First-principles data

[r2SCAN meta-GGA] Rb2HfCl2I4 [C2/m]: mean nearest-neighbour (NN) distance of rubidium for a coordination number of 11 = 3.918 angstrom